{"formula": "Ta3Mo5", "sg": "Im-3m", "xc": "HSE06", "calculated E_g [eV]": 0.00}
{"formula": "GdIr2Ga2", "sg": "I4/mmm, #139", "case": "+2% strain along [001], no Poisson relaxation", "xc": "HSE06", "lowest Γ-point phonon frequency excluding acoustic modes (imaginary reported as negative) [cm-1]": 69.31}
{"formula": "FeGe3Se2Te2", "sg": "Cm, #8", "xc": "PBEsol", "remark": "not the ground state", "net spin moment [μ_B/atom]": 0.46}
{"formula": "B5N4As", "sg": "I-4, #82", "xc": "r2SCAN", "remark": "doubtful", "average electron effective mass [m₀]": 0.35}